A surface O atom (bonded to H and Si, and to Co of the adsorbate; donating an H bond to O; 0.1 Å below the adsorbate-free surface's top heavy atom) beside the adsorbed product of the step O-Co(C5H5)* + H2S → O-Co(SH)* + CpH (earlier: CoCp2 binds at O-H and loses Cp as CpH) on α-cristobalite SiO$_{2}$(101) with 4.9 Q³ silanols/nm² (at a coverage of 0.61/nm²) was studied in HSE06 ΔSCF on r2SCAN+rVV10 geometries (remark: its lab check passed, but had no case like this; the product may have lower forms), where its binding energy E$_{b}$ of the oxygen 1s level with respect to the vacuum level of the surface without adsorbates (calibrated to one measured line) equals 539.45 eV and its O 1s binding energy shift relative to the substrate peak equals 1.50 eV. Within PBEsol on r2SCAN geometries, one impact of a neutral 25 eV Ar atom on fluorinated monoclinic HfO2(-111), with 18.3 F per nm² (incident at 30° from the normal, on a line that passes 1.02 Å from F 1.2 Å above the top and 1.97 Å from F 1.0 Å above the top, slab at 0 K, at the moment of the greatest force on the projectile) (remark: not checked against measurements; one trajectory, not a mean) is found to have a potential energy relative to the slab at rest and the projectile at infinity of 6.41 eV.